DFT (r2SCAN) predicts that In2Sr2Si2PN5 (space group P1, #1) has an electron effective mass of 0.32 m_e.